Computed values

With r2SCAN+rVV10, we obtain for a vacuum-separated HfO₂ (011) slab containing 8 cation planes and constructed from the non-centrosymmetric orthorhombic structure (space group Pca2_1) (polar axis along c, N substituted for O on the positive face and F for O on the negative face, 1 of each per 37 Å² cell) (remark: not checked against measurements; the k-mesh can miss a band edge) an electron affinity of the P+ face measured from the bulk EC of 1.45 eV and a χ (bulk CBM, P⁻ surface) of 1.63 eV. With one-shot HSE06 on r2SCAN+rVV10 orbitals and geometries, we obtain for a vacuum-separated Hf₀.₅Zr₀.₅O₂ (011) slab containing 8 cation planes and constructed from the non-centrosymmetric orthorhombic structure (space group Pca2_1) (5 H₂O adsorbed for every 37 Å² of each face, alternately stacked Hf and Zr planes, polar direction parallel to c) (remark: not checked against measurements; some molecules are loosely bound and turn easily; sensitive to the arrangement of H; the k-mesh can miss a band edge) an electron affinity of the P+ face measured from the bulk EC of 0.08 eV and a χ (bulk CBM, P⁻ surface) of 2.83 eV. Calculations on a free-standing (100) film of 6 cation layers cut from cubic (Fm-3m) ZrO2 (bare, held to its symmetry) with HSE06 on r2SCAN+rVV10 geometries (remark: not checked against measurements; keeps its phase only while its symmetry is held; the k-mesh can miss a band edge) yield a χ (bulk CBM, two-surface average) of 3.67 eV.